DFT results

crystal  symmetry  method  r2SCAN electron mean free path at 300 K [nm]
orthorhombic ScGa2  Imma  phonons alone in r2SCAN, at 300 K  5.7
orthorhombic TiVC2  Pmmn  phonons alone in r2SCAN, at 300 K  3.0
trigonal HfTi2C3  P-3m1  phonons alone in r2SCAN, at 300 K  20.9
tetragonal Na2BaO  P4/nmm  phonons alone in r2SCAN, at 300 K  27.3
tetragonal Li2HfPt2Ag  P4/mmm  phonons alone in r2SCAN, at 300 K  18.4
ScTi4B6C2  R-3m  phonons alone in r2SCAN, at 300 K  22.9
rhombohedral Li3Rh4As  R-3m  phonons alone in r2SCAN, at 300 K  6.7
tetragonal DyCuAl3  I4mm  phonons alone in r2SCAN, at 300 K  16.8
cubic Be8BC3  Pm-3m  phonons alone in r2SCAN, at 300 K  18.3
tetragonal SrCu9Al4  I4/mcm  phonons alone in r2SCAN, at 300 K  7.1
SrCu8Au4Zn  I4/mcm  phonons alone in r2SCAN, at 300 K  15.9
rhombohedral Hf6NbN7  R-3  phonons alone in r2SCAN, at 300 K  2.7
monoclinic Sc3Al8Ge  C2/m  phonons alone in r2SCAN, at 300 K  13.2
cubic ErHg  Pm-3m  phonons alone in r2SCAN, at 300 K  4.9
cubic HfTi3N4  Pm-3m  phonons alone in r2SCAN, at 300 K  3.1
hexagonal Li3B2C6  P6/mmm  phonons alone in r2SCAN, at 300 K  31.0
tetragonal zirconium disilicide  P42/nmc  phonons alone in r2SCAN, at 300 K  13.0
Ag7TlSe  P4/nmm  phonons alone in r2SCAN, at 300 K  18.7
tetragonal Hf4Si3AsTe4  P-42m  phonons alone in r2SCAN, at 300 K  18.5
rhombohedral ZrTi2B4C  R-3m  phonons alone in r2SCAN, at 300 K  41.5
rock salt lutetium monosulfide  Fm-3m  phonons alone in r2SCAN, at 300 K  3.7
trigonal HfTa9Nb2C6  P31m  phonons alone in r2SCAN, at 300 K  15.0
orthorhombic ScMg3B8  Fmmm  phonons alone in r2SCAN, at 300 K  8.4
tetragonal Hf2SiAsTe2  P-4m2  phonons alone in r2SCAN, at 300 K  16.3
tetragonal HfAl2Ge  I4/mmm  phonons alone in r2SCAN, at 300 K  7.1
AlB2-type HfB2  P6/mmm  phonons alone in r2SCAN, at 300 K  45.6
tetragonal Ti4NbN4  I4/m  phonons alone in r2SCAN, at 300 K  4.1
DyBi  Fm-3m  phonons alone in r2SCAN, at 300 K  31.1
hexagonal MgHfTaN3  P-6m2  phonons alone in r2SCAN, at 300 K  4.0
hexagonal CaRh3Ga2  P6/mmm  phonons alone in r2SCAN, at 300 K  7.0
L21 AgAuZn2  -  phonons alone in r2SCAN, at 300 K  13.7
ScCuAl4  I4/mmm  phonons alone in r2SCAN, at 300 K  14.0